Compound, Space group, System, Method, Band gap by PBE0 with 33% exact exchange [eV]
LiAsO2, Iba2, share: 33, PBE0 with 33% exact exchange, 5.80